Q: What does DD-PBE0 on HSE06 geometries give for a substitutional tin impurity at the aluminum site (Sn_Al) in Al1 N1 (charge 0, spin 1/2, about Cs symmetry, nucleus: Al with 4 N at 1.88 to 1.89 Å, 3.06 Å from the atom with the most spin, mean of 2 alike) (remark: this charge is never the stable one; the isotropic part lacks core polarization)?
A: The ²⁷Al isotropic hyperfine coupling constant is -8.02 MHz and the ²⁷Al dipolar hyperfine coupling b (A∥ = a_iso + 2b) is 0.27 MHz.

Q: What does PBEsol on HSE06 geometries give for a substitutional cobalt impurity at the aluminum site (Co_Al) in alpha-Al2O3 (charge +1, spin 1/2, about C3 symmetry, nucleus: Al with 6 O at 1.83 to 2.01 Å, 2.64 Å from the atom with the most spin) (remark: the isotropic part lacks core polarization)?
A: The ²⁷Al isotropic hyperfine coupling constant is 7.75 MHz and the ²⁷Al dipolar hyperfine coupling b (A∥ = a_iso + 2b) is 1.45 MHz.